{"formula": "bare, unpassivated NiSi(010) (space group No. 62, Pnma setting, b shortest)", "case": "surface Ni atom (bonded to H and 5 Si, and to Si of the adsorbate; 0.2 Å above the adsorbate-free surface's top heavy atom) beside intact adsorbed SiH3(NEt2), coverage 0.89 per nm²", "xc": "r2SCAN+rVV10", "remark": "the thin slab distorts; the surface is metastable, as it has a lower form", "bond length d(Ni-H) [angstrom]": 1.59, "distance from Ni to its nearest bonded Si neighbour [angstrom]": 2.36, "Ni-Si bond length (max) [angstrom]": 2.64, "distance from surface Ni to the bonded Si atom of the adsorbate [angstrom]": 2.26}